Calculated properties

PBEsol ΔSCF on r2SCAN+rVV10 geometries run on clean m-HfO2(001), surface Hf atom (bonded to 5 O, and to F and C of the adsorbate; 1.4 Å below the adsorbate-free surface's top heavy atom) beside reacted hexafluorobutadiene (split into C4F4 (on Hf and O) and 2 × F (on Hf)), coverage 0.95 per nm² (remark: its lab check passed, but had no case like this; the surface is metastable, as it has a lower form; its calibration, in a metal, may not carry over; other products may be lower; less sure for a transition metal in a compound) finished: Hf 4f7/2 BE (vs. E_vac of the adsorbate-free surface, one-point calibration to experiment) = 22.02 eV